diamond-cubic Ge (space group Fd-3m), Ir on Ge's site, at the measured lattice, charge -1, atom: Ge with 1 Ir at 2.37 Å and 3 Ge at 2.43 Å, 2.4 Å from the defect / PBEsol ΔSCF on r2SCAN geometries (remark: such values missed their lab check; the ground state's spin is unsure; one k-point can split like atoms by about 0.3 eV; less sure, as charge may have moved towards the hole) / Ge 2p BE shift vs. pristine crystal: -0.74 eV
amorphous GaZnO_x (Ga/Zn = 1/1), 90 O atoms, defect-free, quenched sample 5 / HSE06 on r2SCAN geometries (remark: such values missed their lab check; a learned potential made the glass) / overall mean magnitude of the ¹⁷O NMR quadrupolar coupling C_Q: 4.51 MHz / mean absolute value of C_Q (e²qQ/h) for ¹⁷O at the 63 sites bound to 3 metal centres: 5.10 MHz / mean absolute value of C_Q (e²qQ/h) for ¹⁷O at the 27 sites bound to 4 metal centres: 3.12 MHz
aqueous Si-N scission of Si(NH2)(OH)2-NH2 (SiN cluster model) by 2 HF, 3 further explicit waters, etchant at 1 mol/L, its parts already together, associative path / ωB97M-V/SMD//B3LYP-D4 (remark: this method missed its lab check) / Gibbs free energy of the third intermediate (adduct) relative to the separated reactants at 25 °C: -117.4 kJ mol⁻¹ / ΔG(TS4) vs. separated reactants (Si–N cleavage, 25 °C): -77.5 kJ mol⁻¹ / Gibbs free energy of the product complex relative to the separated reactants at 25 °C: -123.6 kJ mol⁻¹
In2O3(111) (bixbyite, hydroxylated, bridging OH: 3.4 nm⁻²), surface In atom (bonded to 5 O, and to F of the adsorbate; 1.4 Å below the adsorbate-free surface's top heavy atom; one of 2 alike) beside reacted MoF6 (split into F5MoO (with O from the slab, on In) and F (on In)), coverage 0.56 per nm² / HSE06 ΔSCF on r2SCAN+rVV10 geometries (remark: its lab check passed, but had no case like this; its calibration, in a metal, may not carry over; other products may be lower) / In 3d5/2 BE (vs. E_vac of the adsorbate-free surface, one-point calibration to experiment): 448.82 eV
otherwise H-passivated Si(110) surface, reaction Si3H8(g) → Si2H5* + SiH3* (dissociative adsorption) at two top atoms that face each other across a trough (bare Si and bare Si), 1.25 nm² cell / rev-vdW-DF2//r2SCAN+rVV10 (remark: r2SCAN+rVV10 missed its lab check on barriers) / Ea (relative to the adsorbed state): 0.47 eV / transition-state energy relative to the separated reactants: -0.09 eV / reverse reaction barrier: 2.42 eV / ΔE‡_overall, largest rise from any state to a subsequent one: 0.47 eV
In-Ga-Zn oxide (amorphous, 3:2:1 metal atomic ratio), O atom (neighbours Ga at 1.81 Å (which has 4 O), In at 2.14 Å (6 O), In at 2.21 Å (5 O); 3.12 Å from the defect) at an O vacancy (charge 0; the missing O was bonded to 1 In, 1 Ga and 2 Zn; nearest metals Ga at 1.7 Å, Zn at 2.0 Å, In at 2.4 Å, Zn at 2.5 Å and Ga at 3.2 Å) / r2SCAN with a full core hole (remark: such values missed their lab check; a learned potential made the glass) / E_onset(with defect) − E_onset(without defect) for the same atom's O K-edge absorption: -0.63 eV / centre-of-gravity shift of the O K-edge absorption spectrum with respect to the same atom in the defect-free cell: 0.18 eV
aqueous-phase Si–N bond cleavage of Si(OSiH3)3–NHSiH3 (silicon oxynitride cluster) by HF alongside H3PO4, 3 further explicit waters, etchant at 1 mol/L, its parts already together, associative path / ωB97M-V/SMD//B3LYP-D4 (remark: this method missed its lab check; ωB97M-V's Si-N barriers are far below those from measured etch rates) / overall free-energy barrier ΔG‡ (25 °C, largest climb from the reactants or any earlier minimum): 55.8 kJ mol⁻¹ / base-10 logarithm of the per-bond Eyring rate in s⁻¹ at 25 °C and a pre-associated etchant concentration of 1 mol L⁻¹: 3.0
diffusion of the pair of substitutional P and a vacancy on Ni sites along the Σ9 (221)[1-10] symmetric tilt grain boundary in CsCl-type NiAl / RPBE (remark: not checked against measurements) / segregation energy of the defect from the NiAl lattice interior (negative = trapped at the boundary): -1.61 eV
aqueous cleavage of the Si-O bond of Si(OH)3-OAs(OH)2 (a cluster model of arsenic-doped oxide) by HF with HCl, 3 further explicit waters, etchant at 1 mol/L, its parts already together, associative path / ωB97M-V/C-PCM//B3LYP-D4 (remark: this method missed its lab check; the change with temperature is unreliable) / base-10 logarithm of the per-bond Eyring rate in s⁻¹ at 80 °C and a pre-associated etchant concentration of 1 mol L⁻¹: 5.4
reaction Ir(MeCp)(cod)* → Ir(cyclo[CCH2CH2CHCHCH2CH2CH])(MeCp)* + H* on Ir(111) precovered with 3.7 N per nm², 1.61 nm² cell, cod: 1,5-cyclooctadiene / r2SCAN+rVV10//rev-vdW-DF2 (remark: the same calculation in rev-vdW-DF2 missed its lab check on clean surfaces' barriers; the clean surface's cell may differ in width; the clean surface's value is doubtful) / coverage-induced shift of the transition-state energy from its clean-surface value, both relative to the gas phase: 0.48 eV
intermediate species in the vapor-phase ligand exchange of MoO2I2 with TiCl4 producing MoO2ClI and TiCl3I, singlet, with both the old and the new bonds / PBE0-D3(BJ)//ωB97X-D3(BJ) (remark: not checked against measurements) / relative enthalpy at 298 K (vs. separated reactants): 24.7 kJ mol⁻¹
gas-phase reaction Hf(NCO)(OMe)3 → Hf(OMe)3 + NCO / a collision-limit estimate on ωB97M(2)//PBE0-D3(BJ) (remark: not checked against measurements) / log10 of an upper bound on the high-pressure rate constant in s⁻¹ at 200 °C: -38.9 / log10 of an upper bound on the high-pressure rate constant in s⁻¹ at 300 °C: -28.7 / log10 of an upper bound on the high-pressure rate constant in s⁻¹ at 400 °C: -21.5
elementary step HCHO* → CH2* + O* on the Ru(0001) surface precovered by 3.1 Me-amd nm⁻², 1.59 nm² cell, Me-amd: N,N'-dimethylacetamidinate / harmonic transition-state theory on optB88-vdW//rev-vdW-DF2 (remark: the same calculation in rev-vdW-DF2 missed its lab check on clean surfaces' barriers; any barrier to entering the layer is left out) / decadic logarithm of the reactive sticking coefficient at 300 °C in the absence of blocking by the layer: -1.8
monoclinic hafnia (space group P21/c), native O interstitial complexed with Hf-site Zr, charge -1, spin 1/2, about C1 symmetry, nucleus: Hf with 7 O at 2.05 to 2.24 Å, 3.18 Å from the atom with the most spin / HSE (remark: this charge is never the stable one; the isotropic part lacks core polarization) / ¹⁷⁷Hf principal hyperfine coupling constant (smallest in magnitude): -10.3 MHz / principal component of A(¹⁷⁷Hf) with the second-largest magnitude: -10.5 MHz / hafnium-177 hyperfine interaction tensor eigenvalue farthest from zero: -11.5 MHz
romarchite (stannous oxide), H interstitial defect complexed with O-site F, charge 0, C2 but nearly C2v symmetry, atom: the defect's F, with 2 Sn and 1 H as neighbours / r²SCAN / on-site force constant along the stiffest axis (all other atoms fixed): 11.0 eV/Å² / middle eigenvalue of the on-site force-constant matrix with all other atoms held fixed: 2.86 eV/Å² / self-force constant along the softest principal axis with the rest of the lattice frozen: 1.42 eV/Å²
reaction Ni(EtCp)2(g) + 3 Al(N(CH3)2)3(g) → NiAl3(s) + 23/2 C2H2(g) + 9 HCN(g) + 20 H2(g) / ωB97M-V with measured sublimation enthalpies and rev-vdW-DF2's formation energy of the solid (remark: this method missed its lab check) / enthalpy change of the reaction at 298 K: 43.10 eV